Task: estimate the ωB97X-D3(BJ) result for the gas-phase protolysis Pt(CH3)(cod)I + HI → Pt(cod)I2 + CH4 (cod: 1,5-cyclooctadiene).
Answer: Pt-C distance (reacting bond in the first reactant) 2.05 Å, Pt-C Mayer bond order (reacting bond in the first reactant) 0.92, Hirshfeld charge on the Pt in the first reactant 0.35 e, H-I distance (reacting bond in the second reactant) 1.61 Å and H-I Mayer bond order (reacting bond in the second reactant) 0.99